Calculated properties

With r2SCAN+rVV10, we obtain for Fe_3 on clean RuAl(110) (lowest form found, unreacted with the surface) (remark: this method missed its lab check; the program warned about an electronic state; the slab's magnetism may be an artefact) a binding energy per atom against isolated adatoms (positive if bound) of 0.09 eV, an energy to detach one atom as an isolated adatom of 0.13 eV, an energy per atom relative to the bulk metal of 0.63 eV and a binding energy per atom against free atoms (positive if bound) of 4.25 eV.